Calculated properties

## elementary step N2* → 2N* on Mo(110) in the presence of 5.3 CN* per nm², simulation cell of 1.12 nm² in the surface plane
harmonic transition-state theory on RPBE//rev-vdW-DF2 results
remark: the layer rearranges into a higher form than its reference, and a lower one may exist; the reactant is unbound in this method, so this means little
log10 of the rate constant of the forward reaction in s⁻¹ at 200 °C: 4.8
log10 of the rate constant of the forward reaction in s⁻¹ at 300 °C: 6.2
log10 of the rate constant of the forward reaction in s⁻¹ at 400 °C: 7.2

## surface reaction CH3CH_ads → CH3_ads + CH_ads over Ru(10-11)
harmonic transition-state theory on RPBE//rev-vdW-DF2 results
log10 of the rate constant of the forward reaction in s⁻¹ at 200 °C: 2.4
log10 of the rate constant of the forward reaction in s⁻¹ at 300 °C: 4.3
log10 of the rate constant of the forward reaction in s⁻¹ at 400 °C: 5.6
300 °C reverse rate constant per site at unit coverages, log10(k/s⁻¹): -1.9

## surface reaction CCHC(O)CHC_ads → CCHCO_ads + CHC_ads over Rh(211)
harmonic transition-state theory on RPBE//rev-vdW-DF2 results
log10 of the rate constant of the forward reaction in s⁻¹ at 200 °C: 7.1
log10 of the rate constant of the forward reaction in s⁻¹ at 300 °C: 8.2
log10 of the rate constant of the forward reaction in s⁻¹ at 400 °C: 9.0
300 °C reverse rate constant per site at unit coverages, log10(k/s⁻¹): 1.4